With r2SCAN+rVV10, we obtain for CsH(110) deposited on Bi₂MoO₆(100) a W_sep of 0.81 J m⁻², a closest atomic contact across the interface of 1.82 Å and a dipole-induced potential shift at the interface of -1.33 eV. With r2SCAN+rVV10, we obtain for Ni(001) on an O-terminated PdCoO₂(0001) substrate a W_sep of 3.93 J m⁻², an interfacial work of adhesion (bounded above by 2γ of the metal) of 3.93 J m⁻², a Young's contact angle of 70 degrees and an interface distance d_int of 1.75 Å.